First-principles data

| Compound | Symmetry | System | Method | Remark | Theoretical band gap [eV] |
|---|---|---|---|---|---|
| Sn₃STe₂ | #164 | keeping the Pb₃STe₂ lattice | HSE | doubtful: the step to a band edge, which was taken from another method's bands, may not hold here | 0.3 |